Computed values

Formula & Symmetry & Functional & Formation energy [eV atom⁻¹] \\
\hline
PtPd3Si4 & R3 & PBEsol & -0.5 \\